Computed values

Calculations on a Ga atom (bonded to 6 O; to 4 O without the defect; 2.60 Å from the defect) at interstitial H (charge -1; as a hydroxyl; nearest metals Zn at 2.3 Å, Zn at 2.4 Å, In at 2.6 Å, Ga at 2.6 Å and Ga at 2.7 Å) in amorphous In-Ga-Zn oxide (In:Ga:Zn = 2:3:1) with HSE06 on r2SCAN geometries (remark: such values missed their lab check; a learned potential made the glass; metals trap two of the electrons, and in HSE06 such forms are almost never as stable as charge +1; includes a lasting rearrangement of the glass) yield a quadrupole coupling C_Q of ⁷¹Ga of -9.3 MHz.
Calculations on a Ga atom (bonded to 4 O; 3.79 Å from the defect) at interstitial H (charge +1; as a hydroxyl; nearest metals Ga at 2.3 Å, Ga at 2.6 Å, Ga at 2.7 Å, Ga at 3.1 Å and Ga at 3.3 Å) in Ga-Zn-O in the amorphous phase (Ga:Zn at. ratio 2:1) with HSE06 on r2SCAN geometries (remark: such values missed their lab check; a learned potential made the glass; includes a lasting rearrangement of the glass) yield a quadrupole coupling C_Q of ⁷¹Ga of -16.4 MHz.